First-principles data

We ran r²SCAN with spin–orbit coupling on Mg$_3$AsN (No. 127) and found that its intrinsic electrical conductivity in the a direction divided by the relaxation time at 900 K is 3.5e-05 ×10¹⁸ per Ω m s and its c-axis electrical conductivity per relaxation time σ/τ of the undoped material at 900 K is 3.9e-05 ×10¹⁸ per Ω m s.